When the tetragonal CaTiO$_3$(100) surface (I4/mcm) is calculated with r2SCAN, the ionization energy is 6.55 eV.

In the lab, CaIn2S4 (Fd-3m) shows a band gap of 1.98 eV. We ran HSE06 on orthorhombic calcium indium sulfide (CaIn$_2$S$_4$) (Cccm) and found that its computed least direct gap is 3.25 eV.

We ran r2SCAN+rVV10 on the (0001) surface of Ho3Er3Ta4B20 (P6/mmm) and found that its work function is 3.50 eV.

We ran r2SCAN on CsLa12Zn6Ge5AsO13 (Pm) and found that its bulk modulus is 82 GPa.

We ran PBEsol on the Cr$_2$GeC MAX phase(10-12) surface (P6$_3$/mmc) and found that its work function is 4.27 eV.

When orthorhombic rubidium copper telluride (Rb$_2$Cu$_5$Te$_5$) (Cmcm) is calculated with r2SCAN, the computed band gap is 0.00 eV.

When hexagonal rubidium chromium oxide (RbCrO$_2$) (P6$_3$/mmc) is calculated with r2SCAN, the energy of formation is -2.02 eV/atom.

We ran r2SCAN+rVV10 on monoclinic Mg(BF$_4$)$_2$ (C2/m) and found that its computed band gap is 9.29 eV.

We ran r2SCAN+rVV10 on Ra9Hg2Se9 (I4/mmm) and found that its energy of formation is -1.99 eV/atom.

We ran r2SCAN on the monoclinic Sr$_2$Ni$_2$GeP(111) surface (P2$_1$) (non-spin-polarized) and found that its surface energy is 1.06 J/m2.

When the (111) face of orthorhombic calcium lanthanum germanide (CaLaGe$_3$) (Cmcm) is calculated with r2SCAN, the work function is 3.46 eV.

When CaLa4O6 (C2/m) is calculated with r2SCAN, the volume is 17.8 Å³/atom.

When Ge3Ta4O16 (I-43m) is calculated with HSE06, the volume is 12.4 Å³/atom.

When Ni3Al2Se6 (P-3m1) is calculated with r2SCAN+rVV10 (remark: the magnetic order is undecided), the largest atomic moment is 1.28 μB and the magnetisation is 0.11 T.

We ran r2SCAN+rVV10 on cubic SbAs (P2$_1$3) and found that its bulk modulus is 29 GPa.

When trigonal platinum hafnium sulfide (PtHfS$_4$) (P-3m1) is calculated with r2SCAN+rVV10, the net moment is 0.00 μB/atom.

When orthorhombic lithium barium scandium silicide (LiBa$_2$ScSi$_2$) (Ibam) is calculated with r2SCAN+rVV10, the net moment is 0.00 μB/atom.

When tetragonal iron titanium tantalum oxide (FeTi$_3$TaO$_{10}$) (P4$_2$nm) is calculated with r2SCAN+U, the net moment is 0.00 μB/atom.

When tetragonal SrAgTeF (P4/nmm) is calculated with DD-RSH-CAM with spin-orbit coupling, the computed excess of the least direct gap over the band gap by DD-RSH-CAM is 0.00 eV.

We ran r2SCAN on the tetragonal Fe$_3$B(112) surface (I-4) and found that its surface energy is 2.57 J/m2.

We ran r2SCAN+rVV10 on tetragonal magnesium zinc tin antimonide (MgZnSn$_2$Sb$_4$) (I-42m) and found that its energy of formation is -0.12 eV/atom.

When tetragonal intermetallic La$_5$Mg (P4/mmm) is calculated with r2SCAN, the largest atomic moment is 0.30 μB, the magnetisation is 0.00 T and the size of the spin polarisation at Fermi level is 0.00 %.

Experimentally, VC (Fm-3m) has a shear modulus of 157 GPa (298 K) and a Young's modulus of 434 GPa (297 K). We ran PBEsol on B1 VC and found that its shear modulus is 229 GPa and its Young's modulus is 558 GPa.

We ran r2SCAN on monoclinic TlLa$_6$Hf$_{10}$Se$_6$S$_{20}$ (C2/m) and found that its share of the equilibrium shape on its main form of face is 83 %, its flatness of the equilibrium shape is 8.1 and its elongation of the equilibrium shape is 1.14.